Computed values

- F-43m AlAs host with carbon incorporated at 1.56% of the aluminum lattice positions (3.4×10²⁰ cm⁻³), neutral dopants arranged periodically, fixed undoped r2SCAN cell, without spin-orbit interaction: DFT-r2SCAN (remark: not checked against measurements) magnetic moment per dopant 0.65 μB, magnetic moment on C 0.10 μB, magnetic moment on C's neighbors 0.12 μB
- InGaZnO4 (R3m) with Tl on 25% of the Zn sites (3.1×10²¹ cm⁻³), crystal with Ga and Zn in separate layers, periodic array of neutral dopants, at the undoped r2SCAN lattice, no spin-orbit coupling: HSE06 on r²SCAN geometries (remark: not checked against measurements; unreliable, as the coarse k-mesh may polarize the carriers falsely; its carriers are neither clearly free nor bound) magnetic moment per dopant 0.78 μB, magnetic moment on Tl 0.23 μB, magnetic moment on Tl's neighbors 0.32 μB
- F-43m ZnSe host with antimony incorporated at 3.12% of the selenium lattice positions (6.9×10²⁰ cm⁻³), periodic dopant array, charge state q = 0, cell fixed to the undoped r2SCAN lattice, local symmetry -43m, no SOC: DFT-r2SCAN (remark: not checked against measurements; another form is close in energy, and other methods may prefer it; its carriers are neither clearly free nor bound) magnetic moment per dopant 0.97 μB, magnetic moment on Sb 0.29 μB, magnetic moment on Sb's neighbors 0.08 μB
- InGaZnO4 (R3m) with Nb on 6.25% of the In sites (7.7×10²⁰ cm⁻³), crystal with Ga and Zn in separate layers, periodic array of neutral dopants, at the undoped r2SCAN lattice, site symmetry 3m, no spin-orbit coupling: TASK on r²SCAN geometries (remark: not checked against measurements; another form is close in energy, and other methods may prefer it; dopant states pin the Fermi level, so the carrier count is an estimate) magnetic moment per dopant 1 μB, magnetic moment on Nb 0.85 μB, magnetic moment on Nb's neighbors -0.07 μB